crystal; method; remark; result
Hf (0001)/cubic LaAlO3 (110); r2SCAN+rVV10 with HSE06 band edges; this method failed a lab check: a barrier's change between two metals on one substrate; "electron barrier 0.32 eV; hole barrier 4.55 eV"
YGe3 (001) covered by Fe3Al (111); r2SCAN+rVV10; -; "work of separation 3.20 J/m²; shortest distance across 2.39 Å; contact potential -0.31 eV"
NbSe2 (0001)/Ca2GeO4 (101); r2SCAN+rVV10 with HSE06 band edges; this method failed a lab check: a barrier's change between two metals on one substrate; "electron barrier 4.46 eV; hole barrier 0.99 eV"
Cmcm La3TaO7(001) on F-43m AlSb(110); r2SCAN+rVV10; -; "work of separation 0.93 J/m²; shortest distance across 1.78 Å; interface dipole -1.48 eV"
tetragonal MoO2 (100)/monoclinic ZrO2 (110); r2SCAN+rVV10 with HSE06 band edges; this method failed a lab check: a barrier's change between two metals on one substrate; "electron barrier 2.75 eV; hole barrier 2.45 eV"
RbYS2 (10-14) covered by TaNi2 (110); r2SCAN+rVV10; this method failed a lab check: work of separation; work of separation 1.40 J/m²
Cu3NbSe4 (110)/Rb2O (110) heterostructure; r2SCAN+rVV10 with HSE06 band edges; -; "valence offset (film less substrate) -1.28 eV; conduction offset (film less substrate) -1.87 eV"
CaAl2 on 3C-SiC(110); r2SCAN with HSE06 band edges; this method failed its lab check; "electron barrier 0.71 eV; hole barrier 1.51 eV"